Simulation summary

| Formula | Space group | Case | Theory | Remark | Result |
|---|---|---|---|---|---|
| YCa2S3 | P-3m1, no. 164 | - | PBEsol+SOC | - | density of states within about 0.2 eV of the Fermi energy 0.215 states/eV per atom |
| Sr5TeSe4 | I4/mmm | at 1 GPa | DFT-PBEsol | - | lowest zone-centre optic mode frequency (negative when imaginary) 36.99 cm⁻¹ |
| NbTaAu2Ag4S8 | P-4m2, no. 115 | - | hybrid DFT (HSE06) | without LO-TO splitting | maximum zone-center phonon frequency (no LO-TO splitting) 407 cm⁻¹ |
| MgZnCdHgSe4 | I-4 | - | LAK | - | hole eff. mass (directional harmonic avg.) 0.326 m_e |
| GaHg2CuTe3S | Cm, no. 8 | (001) biaxial strain, ε = +1.2% | DFT (r2SCAN) | doubtful: the gap is so narrow that the bands may be crossed or inverted | calculated Eg^dir 0.101 eV |
| Sr2SnAgN | P4/mmm | - | mBEEF | - | cell volume per atom 25 Å3/atom |
| Li2SiS3 | Cc, no. 9 | - | DFT-PBEsol | - | lowest zone-centre optic mode frequency (negative when imaginary) 90.57 cm⁻¹; relative permittivity εr (electronic contribution, averaged over directions) 4.471; polarization-averaged long-wavelength refractive index 2.114 |
| Al5CuY | P4/mmm, no. 123 | - | mBEEF | - | calculated band gap 0.0 eV |